DFT results

[DFT-PBEsol] Au3Ni3Sc5Mg (Imm2): ΔE_f = -0.6 eV atom⁻¹
[vdW-DF-cx] LaLi3As2 (P-3m1) (remark: doubtful: it includes the strain energy of another functional's geometry): ΔE_f = -1.0 eV atom⁻¹
[PET-OMat-S (machine-learned potential)] Zr2C (dizirconium carbide) (P-3m1): ΔE_f = -0.6 eV atom⁻¹
[DFT-HSE06] CdAg2GeS3Se (Cm): ΔE_f = -0.4 eV atom⁻¹
[DFT-r2SCAN] MnLiPO5 (P-1): ΔE_f = -2.3 eV atom⁻¹
[PET-OMAD-S (machine-learned potential)] SnSiP2 (I-42d): ΔE_f = 0.0 eV atom⁻¹
[mBEEF] CsHAs2MoO9 (P21/c) (remark: doubtful: it includes the strain energy of another functional's geometry): ΔE_f = -1.7 eV atom⁻¹
[RPA@PBEsol] MnFe2Co (I4/mmm) (remark: doubtful: it includes the strain energy of another functional's geometry): ΔE_f = 0.1 eV atom⁻¹